Relaxed structures from a DFT study of the aqueous cleavage of the Si-O bond of SiH3-OH by HF; 3 further explicit waters

They can include metastable forms and fragments. Learned potentials proposed many of the starting structures.

The reactants' complex (1 F, 11 H, 4 O and 1 Si atoms, singlet), relaxed in B3LYP-D4 in a continuum of water:
17
pbc="F F F"
Si -0.2 -0.355 2.909
O 0.11 0.053 1.335
F -1.415 0.647 -2.568
O 1.613 -1.275 -0.5
O 0.52 -0.746 -2.864
O -1.59 1.577 -0.013
H 0.886 -1.273 3.322
H -0.202 0.847 3.782
H -1.513 -1.037 3.04
H -0.528 0.647 0.841
H -0.575 0.059 -2.697
H 2.521 -0.943 -0.428
H 1.102 -0.789 0.194
H 0.963 -0.929 -1.981
H 1.185 -0.294 -3.408
H -1.539 1.3 -0.955
H -1.337 2.513 -0.009

The products' complex (1 F, 11 H, 4 O and 1 Si atoms, singlet), relaxed in B3LYP-D4 in a continuum of water:
17
pbc="F F F"
Si 1.864 -0.738 -1.262
O -0.735 -1.129 1.859
F 2.488 0.33 -0.19
O -1.197 1.877 -0.539
O 0.392 1.381 1.66
O -2.003 -0.749 -0.549
H 1.24 -1.821 -0.478
H 2.995 -1.229 -2.075
H 0.878 -0.003 -2.078
H -0.073 -1.828 1.744
H 1.281 1.245 1.295
H -2.97 -0.782 -0.499
H -1.22 -1.091 0.997
H 0.045 0.466 1.805
H -0.622 2.075 -1.294
H -0.584 1.785 0.233
H -1.778 0.212 -0.628

An intermediate (1 F, 11 H, 4 O and 1 Si atoms, singlet), relaxed in B3LYP-D4 in a continuum of water:
17
pbc="F F F"
Si 0.397 -1.963 -1.245
O -0.659 -0.537 -0.655
F 1.46 -3.284 -1.752
O 0.452 1.839 -0.807
O -0.667 -0.133 1.94
O 0.326 2.129 1.662
H 0.247 -1.52 -2.661
H 1.476 -1.408 -0.384
H -0.585 -2.945 -0.702
H -0.004 0.937 -0.848
H -1.574 -0.119 2.285
H -0.1 1.177 1.888
H -1.554 -0.54 -1.027
H -0.742 -0.358 0.955
H -0.115 2.453 -1.301
H 0.424 2.105 0.602
H 1.217 2.167 2.052

An intermediate (1 F, 11 H, 4 O and 1 Si atoms, singlet), relaxed in B3LYP-D4 in a continuum of water:
17
pbc="F F F"
Si -1.668 -1.502 1.222
O -0.764 0.621 0.695
F -2.311 -3.012 1.537
O 1.902 0.697 0.978
O 2.206 0.304 -1.716
O -0.513 0.584 -2.069
H -1.243 -1.096 2.575
H -0.594 -1.851 0.275
H -2.848 -0.81 0.671
H -0.72 0.683 -1.11
H 2.12 0.538 0.024
H 2.254 -0.071 1.453
H 1.255 0.443 -1.951
H 2.686 1.015 -2.167
H 0.212 0.678 0.896
H -0.792 1.418 -2.476
H -1.181 1.362 1.162
